{"compound": "CsNaSeF₆", "space_group": "P312", "method": "DFT-r2SCAN", "mean atomic volume [Å^3/atom]": 20.2}
{"compound": "La₃Y₄S₈", "space_group": "C2/m", "method": "DFT-r2SCAN", "remark": "metallic, and in good metals electrons carry most of the heat", "K/G": 1.73, "speed of longitudinal sound waves [km s⁻¹]": 5.45, "speed of sound (transverse waves) [km s⁻¹]": 3.11, "mean sound velocity vm [km s⁻¹]": 3.46, "ΘD [K]": 354, "minimum lattice thermal conductivity κ_min [W m⁻¹ K⁻¹]": 0.77}
{"compound": "Y₈GaTe₄Se₃", "space_group": "R-3m", "method": "r2SCAN+rVV10", "plasma energy ħω_p [eV]": 2.67, "vF,rms [×10⁵ m/s]": 4.91, "figure of merit ρ0λ [×10⁻¹⁶ Ω m²]": 36.8, "ωp,min [eV]": 2.03, "ωp,max [eV]": 2.94, "ρλ product along the best axis [×10⁻¹⁶ Ω m²]": 31.2}
{"compound": "FeIr", "space_group": "I4₁/amd", "method": "DFT-r2SCAN", "real part of the dielectric function at 633 nm": -5.2, "imaginary relative permittivity (2nk) at 633 nm": 44}
{"compound": "Sr2Pt3Zn", "space_group": "P63/mmc", "method": "DFT-r2SCAN", "remark": "metallic, and in good metals electrons carry most of the heat", "K/G": 2.61, "speed of longitudinal sound waves [km s⁻¹]": 3.72, "speed of sound (transverse waves) [km s⁻¹]": 1.87, "mean sound velocity vm [km s⁻¹]": 2.10, "ΘD [K]": 231, "minimum lattice thermal conductivity κ_min [W m⁻¹ K⁻¹]": 0.56}
{"compound": "NbV₃C₂P₂", "space_group": "P3m1", "method": "DFT-r2SCAN", "electric field gradient Vzz at Nb [×10²¹ V/m²]": 1.94, "EFG asymmetry parameter η at the Nb site": 0.00, "magnitude of the Nb quadrupole coupling constant [MHz]": 15.0, "highest ν_NQR(Nb) [MHz]": 2.50}
{"compound": "LaCuSnSe₃", "space_group": "Cmcm", "method": "r2SCAN+rVV10", "energy above the hull (EAH) [meV atom⁻¹]": 103, "crystal binding energy relative to isolated atoms [eV per atom]": 4.43, "calculated density [g cm⁻³]": 6.10, "ΔEf with SOC [eV per atom]": -1.102}
{"compound": "Cs₅Ce₂F₁₂", "space_group": "C2/m", "method": "r2SCAN+U", "average QTAIM charge of Cs [e]": 0.92, "average QTAIM charge of Ce [e]": 2.55, "average QTAIM charge of F [e]": -0.81}
{"compound": "Ni3Fe2Sb(PO4)6", "space_group": "R3", "method": "r2SCAN+U", "mean Bader atomic volume of nickel [Å^3]": 8.4, "mean Bader atomic volume of iron [Å^3]": 8.6, "mean Bader atomic volume of antimony [Å^3]": 8.7, "mean Bader atomic volume of phosphorus [Å^3]": 2.9, "mean Bader atomic volume of oxygen [Å^3]": 14.8}
{"compound": "Ca4InGa3", "space_group": "Pmm2", "method": "DFT-r2SCAN", "Ca 3d projected DOS at the Fermi level (states/eV per Ca atom)": 0.30, "In 5s projected DOS at the Fermi level (states/eV per In atom)": 0.020, "In 5p projected DOS at the Fermi level (states/eV per In atom)": 0.41, "Ga 4s projected DOS at the Fermi level (states/eV per Ga atom)": 0.021, "Ga 4p projected DOS at the Fermi level (states/eV per Ga atom)": 0.49}
{"compound": "CoNi6Pd", "space_group": "P4/mmm", "method": "DFT-r2SCAN", "real part of the dielectric function at 633 nm": -17, "imaginary relative permittivity (2nk) at 633 nm": 22}
{"compound": "Sc₂Zr₃NbN₆", "space_group": "C2/m", "method": "DFT-r2SCAN", "magnitude of the Nb quadrupole coupling constant [MHz]": 7.32, "highest ν_NQR(Nb) [MHz]": 1.17}
{"compound": "YSn₂Ge", "space_group": "P4/mmm", "method": "DFT-r2SCAN", "reflectance at a wavelength of 450 nm [%]": 69, "reflectance at a wavelength of 550 nm [%]": 71, "reflectance at a wavelength of 633 nm [%]": 72, "reflectance at a wavelength of 650 nm [%]": 73}
{"compound": "Cr₂RuC", "space_group": "R3m", "method": "DFT-r2SCAN", "modulus of rigidity (G) [GPa]": 140, "modulus of elasticity in tension [GPa]": 348, "transverse contraction ratio": 0.24, "calculated density [g cm⁻³]": 8.40, "K [GPa]": 226, "AU": 0.23}
{"compound": "CsKLiH₃", "space_group": "P2₁/m", "method": "DFT-r2SCAN", "mean Bader atomic volume of cesium [Å^3]": 40.6, "mean Bader atomic volume of potassium [Å^3]": 23.7, "mean Bader atomic volume of lithium [Å^3]": 4.2, "mean Bader atomic volume of hydrogen [Å^3]": 20.3}
{"compound": "Y3Mg4Pt4", "space_group": "Immm", "method": "DFT-r2SCAN", "L*": 83, "CIE 1976 a* coordinate": -1, "b* coordinate in CIELAB colour space": 9, "chroma (C*ab)": 9}
{"compound": "Ta₂Ni₇", "space_group": "C2/m", "method": "DFT-r2SCAN", "plasma energy ħω_p [eV]": 3.04, "vF,rms [×10⁵ m/s]": 2.64, "figure of merit ρ0λ [×10⁻¹⁶ Ω m²]": 15.6, "ωp,min [eV]": 2.48, "ωp,max [eV]": 3.49, "ρλ product along the best axis [×10⁻¹⁶ Ω m²]": 12.2}
{"compound": "Sr4Au9Al13", "space_group": "P-6m2", "method": "DFT-r2SCAN", "spectral position of the reflectivity minimum [nm]": 410, "minimum reflectance of the dip [%]": 45}
{"compound": "CsLi2LaI6", "space_group": "R-3", "method": "r2SCAN+rVV10", "mean atomic volume [Å^3/atom]": 46.1}
{"compound": "Co₂ZnSn", "space_group": "Fm-3m", "method": "DFT-r2SCAN", "volume-normalized absorption cross section of a small nanosphere in water (400–700 nm) [μm²/μm³]": 18, "volume-normalized absorption cross section of a small nanosphere in water (700–1350 nm) [μm²/μm³]": 7.0}
{"compound": "Tl₂FeBr₂F₂", "space_group": "C2/m", "method": "DFT-HSE06", "computed VBM–CBM gap [eV]": 3.45}
{"compound": "Cu₂CoCl₅", "space_group": "Cm", "method": "r2SCAN+U+rVV10", "computed VBM–CBM gap [eV]": 0.00}
{"compound": "Y₃Zn₃Sn₂", "space_group": "Cmcm", "method": "DFT-r2SCAN", "plasma energy ħω_p [eV]": 2.33, "vF,rms [×10⁵ m/s]": 3.34, "figure of merit ρ0λ [×10⁻¹⁶ Ω m²]": 33.6, "ωp,min [eV]": 2.26, "ωp,max [eV]": 2.38, "ρλ product along the best axis [×10⁻¹⁶ Ω m²]": 32.0}
{"compound": "La₂Mg₂In₃", "space_group": "Cmcm", "method": "DFT-r2SCAN", "remark": "metallic, and in good metals electrons carry most of the heat", "K/G": 1.37, "speed of longitudinal sound waves [km s⁻¹]": 4.25, "speed of sound (transverse waves) [km s⁻¹]": 2.59, "mean sound velocity vm [km s⁻¹]": 2.86, "ΘD [K]": 280, "minimum lattice thermal conductivity κ_min [W m⁻¹ K⁻¹]": 0.57}